DFT results

[HSE06-D3(BJ) on r2SCAN+rVV10 geometries] a parallel bilayer of BN sliding from Ab Bc to Ab Ca stacking, at -1% biaxial strain, sites lettered from the bottom, anions in capitals (remark: not checked against measurements): change in the electrostatic potential step (vacuum above minus below) = -207.5 mV, switchable 2D polarization (half the magnitude of the change in the vertical dipole per area) = 0.918 pC/m
[HSE06-D3(BJ) on r2SCAN+rVV10 geometries] R-stacked bilayer WSe2 sliding from the AbA BcB to the AbA CaC configuration, at -1% biaxial strain, sites lettered from the bottom, anions in capitals (remark: not checked against measurements): change in the electrostatic potential step (vacuum above minus below) = 81.0 mV, switchable 2D polarization (half the magnitude of the change in the vertical dipole per area) = 0.358 pC/m
[HSE06-D3(BJ) on r2SCAN+rVV10 geometries] antiparallel bilayer of HfS2 on H-MoTe2 sliding from AbA BaC to AbA CbA stacking, sites lettered from the bottom, anions in capitals, strained to a common lattice (remark: not checked against measurements): change in the electrostatic potential step (vacuum above minus below) = -55.2 mV, switchable 2D polarization (half the magnitude of the change in the vertical dipole per area) = 0.244 pC/m
[HSE06-D3(BJ) on r2SCAN+rVV10 geometries] a bilayer of α-In2Se3 (fourfold side up) on α-In2Se3 (fourfold side down) sliding from AbBcA BaCcB to AbBcA CbAaC stacking, under a vertical pressure of 2 GPa, sites lettered from the bottom, anions in capitals (remark: not checked against measurements; a layer's own planes slip at some shifts, so it may keep its form only by symmetry): change in the electrostatic potential step (vacuum above minus below) = -56.5 mV, switchable 2D polarization (half the magnitude of the change in the vertical dipole per area) = 0.250 pC/m